DFT results

| formula | symmetry | functional | magnetic moment [Bohr magnetons per atom] |
|---|---|---|---|
| Rb2HgCl2F2 | I4/mmm | r²SCAN | 0.00 |